{"formula": "tetragonal Nb4Mo(110)", "sg": "I4/m", "case": "20.6 Å slab", "xc": "LDA", "WF [eV]": 3.40}
{"formula": "tetragonal Zr2BiO2(101)", "sg": "I4/mmm", "case": "3.5 Å slab", "xc": "HSE06", "remark": "doubtful: it includes the strain energy of another functional's geometry", "surface energy [J/m2]": 1.17}
{"formula": "rhombohedral Zr2Nb2CN3(11-20)", "sg": "R3m", "case": "4.8 Å slab", "xc": "r2SCAN+D3(BJ)-ATM", "computed Eg [eV]": 0.00}
{"formula": "tetragonal MoCr8(101)", "sg": "I4/mmm", "case": "5.4 Å slab", "xc": "HSE06", "remark": "doubtful: it includes the strain energy of another functional's geometry", "surface energy [J/m2]": 3.95}